Calculated properties

compound & case & functional & R(H-H) in the transition-state geometry, new bond [Å] & R(Si-H) in the transition-state geometry, shorter of the two bonds broken [Å] & TS bond length of the longer of the two Si–H bonds that are cleaved [Å] & lower bound on ν‡ (imaginary mode, absolute value) [cm-1] \\
\hline
H-covered Si(110) & reaction H* + H* → H2(g) (recombinative desorption) at two top atoms that surface each other across a trough (Si-H and Si-H), 1.25 nm² cell & r2SCAN+rVV10 & 0.77 & 2.50 & 2.50 & 264 \\